Calculated properties

1. Ti<sub>3</sub>ZrO<sub>8</sub> (No. 8), pressurized to 10 GPa: r2SCAN (remark: doubtful) CBM effective mass 2.06 m₀
2. HgCdTe<sub>2</sub> (No. 156): PBEsol average volume per atom 34.2 Å³/atom
3. Zr<sub>3</sub>HfSe<sub>8</sub> (No. 47): r2SCAN average volume per atom 23.6 Å³/atom
4. AlBNSb (P-6m2): PET-OMAD-S+D3(BJ) (machine-learned potential) C<sub>44</sub> 3.97 GPa, Hill-averaged Poisson ratio 0.393
5. Ag2Cu3NiSn2 (Pm), +3% biaxial strain in the (100) plane, other dimensions held: PBE average nearest-neighbor distance ⟨d<sub>NN</sub>⟩ 2.713 Å, shortest bond length from Sn to its first coordination sphere 2.685 Å, largest Sn–ligand distance in the first coordination shell 3.253 Å
6. MnTiCa<sub>2</sub>O<sub>6</sub> (No. 123): PBEsol (remark: not the ground state) density of states at the Fermi level 0.073 states/eV per atom, spin polarization near the Fermi level 99.88 %, largest atomic spin magnetic moment 2.252 μ_B
7. cadmium tin nitride (No. 160), pressurized to 3 GPa: PBE average volume per atom 16.0 Å³/atom
8. silicon dioxide (No. 15): PBEsol calculated bandgap energy 6.08 eV [expt.: SiO2 (phase not stated): band gap 9.0 eV (300 K)]